First-principles data

We ran HSE06 on antiperovskite La3InO ([110] axis strained by +2.25%, remaining dimensions unchanged) and found that its calculated band gap E_g is 0.00 eV. Measurements on unstrained La3InO (perovskite, Pm-3m) find a band gap of 0 eV (a metal, no gap).
When BaMgAg2Si (space group I-4m2, No. 119) is calculated with HSE06, the K_0 is 48 GPa.
When CuIn3As2Se2 (space group P-4m2, No. 115) is calculated with HSE06, the calculated lowest direct bandgap is 0.451 eV.
When Pd2Ni (space group I4/mmm, No. 139) (+3% strain applied along the [001] axis) is calculated with PBEsol+SOC, the DOS within ~0.2 eV of E_F is 1.600 states/eV per atom, the largest atomic spin magnetic moment is 0.845 μ_B and the largest magnitude of the atomic orbital moment μ_L is 0.079 μ_B.
We ran HSE06 on WRu2Zn (space group P4/mmm, No. 123) and found that its θ_D from the mean sound velocity is 397.3 K.
When AlB2-type magnesium diboride (+1.5% strain applied along the [11-20] axis) is calculated with TPSS, the DOS within ~0.2 eV of E_F is 0.234 states/eV per atom and the avg. Fermi velocity v_F is 8.220 10⁵ m/s.
We ran LDA on H2As2ZrO6 (space group P-3m1, No. 164) (in the H2P2ZrO6 lattice) and found that its lowest zone-center optical phonon frequency (negative if imaginary) is -160.2 1/cm.
We ran PBEsol on GaSbO4 (gallium antimonate) (space group P2_1/c, No. 14) (remark: doubtful) and found that its ε_∞ (isotropic average) is 4.632 and its zero-frequency electronic refractive index (directional average) is 2.152.